{"compound": "Nb4Ti3Ba8O24", "space_group": "No. 156", "method": "hybrid DFT (HSE06)", "computed smallest direct gap [eV]": 3.64, "density ρ [g/cm3]": 6.08, "energy relative to the most stable decomposition products [meV/atom]": 17}
{"compound": "Ca4CN4", "space_group": "No. 62", "method": "hybrid DFT (HSE06)", "computed smallest direct gap [eV]": 2.79}
{"compound": "ZnAs2", "space_group": "No. 14", "measured": "band gap = 0.92 eV", "method": "hybrid DFT (HSE06)", "computed smallest direct gap [eV]": 0.92}
{"compound": "Tl4TeCl2", "space_group": "No. 122", "method": "hybrid DFT (HSE06)", "computed smallest direct gap [eV]": 1.72, "computed energy gap including spin-orbit interaction [eV]": 1.17}
{"compound": "CaEr2Te4", "space_group": "P2/m", "method": "hybrid DFT (HSE06)", "remark": "4f levels left out", "computed smallest direct gap [eV]": 1.20, "computed energy gap including spin-orbit interaction [eV]": 0.89}
{"compound": "VSr2Cl6", "space_group": "No. 150", "method": "hybrid DFT (HSE06)", "computed smallest direct gap [eV]": 4.46, "computed energy gap including spin-orbit interaction [eV]": 4.45}
{"compound": "NbTa2TeI7", "space_group": "No. 8", "method": "HSE06+D3", "computed smallest direct gap [eV]": 1.15, "computed energy gap including spin-orbit interaction [eV]": 1.04, "density ρ [g/cm3]": 7.45, "energy relative to the most stable decomposition products [meV/atom]": -2}
{"compound": "2H-WS2", "measured": "smallest direct gap = 2.0 eV (300 K, A exciton transition energy, exciton binding not added)", "method": "hybrid DFT (HSE06)", "computed smallest direct gap [eV]": 2.24}
{"compound": "Sc2(SeO3)3", "space_group": "P63/m", "method": "hybrid DFT (HSE06)", "computed smallest direct gap [eV]": 5.91}
{"compound": "Dy2S3", "space_group": "No. 62", "measured": "band gap = 1.77 eV (orthorhombic)", "method": "HSE06+D3", "remark": "4f levels left out", "computed smallest direct gap [eV]": 1.15, "computed energy gap including spin-orbit interaction [eV]": 1.13}
{"compound": "Cu3RbS2", "space_group": "No. 12", "method": "hybrid DFT (HSE06)", "computed smallest direct gap [eV]": 1.61, "computed energy gap including spin-orbit interaction [eV]": 1.58}
{"compound": "ordered Mg0.25Cd0.75S", "space_group": "No. 215", "method": "hybrid DFT (HSE06)", "computed smallest direct gap [eV]": 2.65, "computed energy gap including spin-orbit interaction [eV]": 2.63, "density ρ [g/cm3]": 4.11, "energy relative to the most stable decomposition products [meV/atom]": 9}
{"compound": "Be2PbGeP4", "space_group": "I-4", "method": "hybrid DFT (HSE06)", "computed smallest direct gap [eV]": 1.28}
{"compound": "HfMn2S6", "space_group": "No. 164", "method": "hybrid DFT (HSE06)", "computed smallest direct gap [eV]": 0.69}
{"compound": "tetragonal TiCaO3 perovskite", "measured": "TiCaO3 (orthorhombic perovskite, Pnma): smallest direct gap = 3.5 eV (Gamma-Gamma, approximate)", "method": "hybrid DFT (HSE06)", "computed smallest direct gap [eV]": 3.86}
{"compound": "GaCrO3", "space_group": "R32", "method": "hybrid DFT (HSE06)", "computed smallest direct gap [eV]": 4.92}